DFT results

Cs2Sn3I8 [C2/m]; hybrid DFT (HSE06); calculated smallest valence-to-conduction band separation at the same k-point 2.91 eV; calculated E_g (with SOC) 2.54 eV; density 4.13 g/cc; energy above the lowest-energy combination of other phases 26 meV atom⁻¹
Ag2SeO4 [Fddd, no. 70]; hybrid DFT (HSE06); calculated smallest valence-to-conduction band separation at the same k-point 2.41 eV; calculated E_g (with SOC) 2.16 eV
TlTeF5 [Pnma]; hybrid DFT (HSE06); calculated smallest valence-to-conduction band separation at the same k-point 6.13 eV; calculated E_g (with SOC) 5.64 eV
MgFe2O4 [P4122]; r2SCAN+U; calculated smallest valence-to-conduction band separation at the same k-point 2.66 eV
Ba2HfTiO6 [P4mm]; hybrid DFT (HSE06); calculated smallest valence-to-conduction band separation at the same k-point 4.09 eV
α-NaFeO2-type SrHfN2 [R-3m, no. 166]; r2SCANh; calculated smallest valence-to-conduction band separation at the same k-point 1.83 eV; calculated E_g (with SOC) 1.15 eV; density 8.59 g/cc; energy above the lowest-energy combination of other phases 14 meV atom⁻¹
NaAgO [I4/mmm]; hybrid DFT (HSE06); calculated smallest valence-to-conduction band separation at the same k-point 2.60 eV; calculated E_g (with SOC) 2.41 eV; density 4.66 g/cc; energy above the lowest-energy combination of other phases -61 meV atom⁻¹
calcium niobium oxide CaNb2O4 [Pbcm, no. 57]; hybrid DFT (HSE06); calculated smallest valence-to-conduction band separation at the same k-point 2.35 eV